DFT results

Ga₃Ni₄Si (space group R3) by DFT (r2SCAN) → shear modulus 81 GPa, E-modulus 210 GPa